Calculated properties

When LiCr2TiO6 (space group P1) is calculated with r²SCAN+U, the site moments (Ti) is 0.05 μB.

We ran DFT-r2SCAN on La2Pt6SiSb (space group Pmmn) and found that its resistivity times mean free path along worst axis is 30.9 ×10⁻¹⁶ Ω m².

When SrGa2 (space group Imma) is calculated with DFT-r2SCAN, the absorption of a small sphere in water (400 to 700 nm) is 9.7 μm²/μm³ and the absorption of a small sphere in water (700 to 1350 nm) is 3.4 μm²/μm³.

When TiVIn2 (space group P4/mmm) is calculated with DFT-r2SCAN, the electrons per atom (filled shells, Ti 3d) is 3.0, the band centre from the Fermi level (filled shells, Ti 3d) is -1.21 eV, the electrons per atom (filled shells, V 3d) is 3.9, the band centre from the Fermi level (filled shells, V 3d) is -1.58 eV, the electrons per atom (filled shells, In 5s) is 1.1 and the band centre from the Fermi level (filled shells, In 5s) is -6.39 eV.

We ran DFT-r2SCAN on Nb5AlSn2 (space group I4/mcm) and found that its mean Bader charge (Nb) is 0.46 e, its mean Bader charge (Al) is -0.31 e and its mean Bader charge (Sn) is -1.00 e.

We ran r²SCAN+rVV10 on C32H36Al2Cl2CrN2S2 (space group P-1) and found that its mean Bader basin volume (Cl) is 29.3 Å³.

We ran DFT-r2SCAN on CaZnPb (space group P6_3/mmc) and found that its resistivity times mean free path along worst axis is 361 ×10⁻¹⁶ Ω m².

When BaLaMnSe4 (space group Cmcm) is calculated with r²SCAN+rVV10, the nearest neighbours (Mn–Se) is 2.43 Å, the nearest neighbours (La–Se) is 2.97 Å and the nearest neighbours (Ba–Se) is 3.09 Å.

We ran DFT-r2SCAN on V5Cr4Ni (space group P4/mmm) and found that its nearest neighbours (V–Cr) is 2.51 Å and its nearest neighbours (V–Ni) is 2.53 Å.

When Ho (space group Fm-3m) is calculated with DFT-r2SCAN, the unscreened plasma energy of free electrons is 4.50 eV, the lowest plasmon is 6.72 eV, the plasmonic quality −ε1/ε2 at 633 nm is 0.20, the sunlight absorbed by an opaque piece is 41 %, the daylight through a 10 nm film is 28 % and the mean interband ε2 from 800 to 2500 nm is 27.

We ran r²SCAN+rVV10 on C2H6O (space group Pc) and found that its mean Bader basin volume (C) is 8.8 Å³, its mean Bader basin volume (H) is 5.8 Å³ and its mean Bader basin volume (O) is 15.9 Å³.

We ran r²SCAN+rVV10 shifted to the HSE06 gap on BaSr2Eu2Cl10 (space group I4/mmm) and found that its onset of direct absorption at 1 per μm is 3.81 eV, its theoretical onset above band gap is 0.16 eV, its onset of direct absorption at 10 per μm is 4.66 eV, its direct absorption at 589 nm is 0.00 per μm and its efficiency of an ideal solar cell 0.5 μm thick by direct absorption is 0.2 %.